* Nb2Mo2S5Se3 in P1, No. 1, selenium-site tellurium (site 1 of 3), 1 out of 6: LDA (remark: doubtful: it includes the strain energy of another functional's geometry) ΔE_sub 0.74 eV
* NiHfAs2, (001)-oriented film, ~13 Å thick, indexed on the ordered crystal's axes, outermost As replaced by Sb: HSE06 work function 4.54 eV
* K2PbSeTe in P21/m: TASK (remark: doubtful) electron effective mass m* 0.51 m_e
* Mg3Pt4Zn in C2/m, No. 12, magnesium-site lead (next to 8 Pt and 4 Zn), 1 out of 12: r2SCAN+rVV10+SOC (remark: doubtful) electronic density of states near the Fermi level (within about 0.4 eV) 0.236 states/eV per atom
* MgCdZnS3 in P63mc: r2SCAN+SOC electron effective mass m* 0.20 m_e
* cobalt distannide in I4/mcm, No. 140, tin-site lead, 1 out of 16: PBEsol electronic density of states near the Fermi level (within about 0.4 eV) 0.556 states/eV per atom
* SrRuIrO6 in P312, neutral H interstitial, 27-atom cell, from the pure elements: PBEsol formation energy -0.78 eV
* LaBrI2 in Cmcm, No. 63: MACE-MPA-0+D3(BJ) (machine-learned potential) softest optical mode frequency at q = 0 (negative if unstable) 43.52 cm^-1
* PdAgF4 in C2/c, No. 15, fluorine-site selenium (2-fold site), 1 out of 16: HSE06 (remark: doubtful: it includes the strain energy of another functional's geometry) ΔE_sub 0.49 eV
* Ta5BGe3 in P63/mcm, No. 193, neutral tantalum vacancy (17-fold site), 36-site supercell: PBEsol electronic density of states near the Fermi level (within about 0.4 eV) 0.407 states/eV per atom
* In4AlP2Sb3 in Cm, No. 8: r2SCAN (remark: doubtful: the gap is so narrow that the bands may be inverted) electron effective mass m* 0.05 m_e
* Zn2SSe in Cm, No. 8: rev-vdW-DF2 theoretical largest E_g near the Fermi energy 1.480 eV, theoretical ε(lowest unoccupied) − ε(highest occupied) 1.480 eV